Cu₇Mg₆ (space group R3̄m, no. 166) / DFT (r2SCAN) / single-crystal elastic constant C11 144 GPa / single-crystal elastic constant C12 75.5 GPa / single-crystal elastic constant C13 43.8 GPa / single-crystal elastic constant C33 147 GPa / single-crystal elastic constant C44 23.2 GPa / single-crystal elastic constant C14 1.7 GPa